First-principles data

Calculations on a freestanding sheet of 4H-tin(IV) sulfide (P6₃mc) (layer number N = 1) with PBE+D3(BJ) yield a valence band maximum below the vacuum level of 6.8 eV. In experiments on SnS2 (P-3m1), the ionisation energy is 6.44 eV (single crystal, 300 K, slight surface contamination, possible band bending, XPS).
Calculations on ordered CaZr₀.₅Ti₀.₅O₃ (C2/m) with PBE+U (remark: doubtful) yield a directionally averaged hole effective mass (harmonic mean) of 2.181 m_0.
Calculations on SnPt₃S₈ (P3̄m1) with DFT-LDA yield a theoretical lowest direct bandgap of 0.147 eV.
Calculations on the (100) surface of In2GaAs3 (I-4m2) (6.3 Å film) with HSE03 yield a theoretical bandgap of 0.6 eV.
Calculations on a sheet of Sb2Te3 (Pnma) (3 layers) with DFT-LDA yield a conduction band minimum below the vacuum level of 4.3 eV.
Calculations on Se at the P position in 2H-aluminium phosphide (1 out of 18) with PW91 (remark: doubtful: it includes the strain energy of another functional's geometry) yield a substitutional energy of 0.8 eV.
With SevenNet-0 (machine-learned potential), we obtain for the (010) surface of Ag2CuSn (P21/m) (6.9 Å film) a specific surface energy of 0.7 J/m².
With MACE-MPA-0 (machine-learned potential), we obtain for a neutral Sb vacancy (site 1 of 5) in In₃Al₃AsSb₅ (Pmm2) (24-atom cell, μ_i = μ_i(pure element)) an E_form of 2.2 eV.
With DFT (PBEsol), we obtain for a (1 0 0)-oriented InGa₂N₃ surface (Cmc2₁) (d_slab = 9.9 Å) a theoretical bandgap of 1.2 eV.
Calculations on Ge at the P position (site 2 of 2) in ordered AlP₀.₇₅As₀.₂₅ (P4̄m2) (doped at 1 in 12, biaxially strained by +1.5% in the (001) plane) with BLYP (remark: doubtful: it includes the strain energy of another functional's geometry) yield a substitutional energy of 2.3 eV.
Calculations on Ag at the Zn position in sodium zinc antimonide (NaZnSb) (P4/nmm) (1 out of 8) with DFT (PBE) (remark: doubtful: it includes the strain energy of another functional's geometry) yield a substitutional energy of 0.0 eV.
Calculations on K₄CdAsP (R3m) with DFT (r2SCAN) yield a S-wave velocity of the polycrystalline material of 1.858 km/s and a Θ_D (elastic) of 184.8 K.
With PBE+D3(BJ), we obtain for a sheet of 1T-SnSe2 (P-3m1) (2 layers) a mean nearest-neighbour distance of 2.726 Å, a vertical distance between the top and bottom atoms of 9.198 Å and an average interlayer distance d of 6.008 Å.
With rev-vdW-DF2, we obtain for the (010) surface of LiSbSe2 (P21/m) (11.5 Å film) (remark: doubtful: it includes the strain energy of another functional's geometry) a specific surface energy of 0.2 J/m².
With DFT (PBEsol), we obtain for a neutral Bi vacancy in BiPd (P6₃/mmc) (supercell size: 32 atoms) a mean density of states in a window of roughly ±0.4 eV centred on E_F of 0.517 states/eV per atom.
With optB88-vdW, we obtain for a neutral Te vacancy (next to 3 Sc) in a sheet of ScSbSeTe2 (35-atom cell, from the pure elements) (remark: doubtful: it includes the strain energy of another functional's geometry) an E_form of 2.7 eV.
With DFT-LDA, we obtain for a (1 0 0)-oriented ordered Mg₀.₆Zn₀.₄O surface (C2/m) (d_slab = 4.3 Å) (remark: doubtful: the gap is so narrow that the bands may be crossed or inverted) a theoretical lowest direct bandgap of 0.018 eV.
Calculations on a neutral Zr vacancy in C15 ZrV₂ (Fd3̄m) (24-atom host supercell, Zr-rich regime) with DFT (PBE) (remark: doubtful: it includes the strain energy of another functional's geometry) yield an E_form of 3.5 eV.
With PET-OMAD-S+D3(BJ) (machine-learned potential), we obtain for ordered In₀.₅Ga₀.₅Se (R3m) an arithmetic mean of the Voigt and Reuss shear moduli of 18.03 GPa, an isotropic Young's modulus in the Voigt–Reuss–Hill (VRH) scheme of 46.40 GPa, an elastic stiffness c11 of 79.35 GPa, an elastic stiffness c12 of 27.35 GPa, an elastic stiffness c13 of 16.60 GPa and an elastic stiffness c33 of 54.45 GPa.
With DFT-LDA, we obtain for a freestanding sheet of ordered In₀.₅Ga₀.₅S₀.₅Se₀.₅ (P3m1) (layer count 2) (remark: doubtful) a conduction band minimum below the vacuum level of 5.2 eV.
With DFT (PBEsol), we obtain for a neutral Co-on-Ag antisite defect in silver cobalt oxide (AgCoO₂) (R3̄m) (28-atom cell, μ_i = μ_i(pure element)) an E_form of 0.7 eV.
Calculations on ordered Ge₀.₅SiSn₀.₅C (P3m1) with DFT-LDA yield a mean density of states in a window of roughly ±0.4 eV centred on E_F of 0.109 states/eV per atom.
Calculations on a (1 1 0)-oriented IrRh surface (Pmmm) (d_slab = 6.7 Å) with DFT (PBE) yield a mean density of states in a window of roughly ±0.2 eV centred on E_F of 1.562 states/eV per atom.
Calculations on Ga₅As₄Bi (Cm) with DFT (PBEsol) yield an a-axis length of 7.092 Å, a cell length b of 20.50 Å and a length of lattice vector c of 4.081 Å.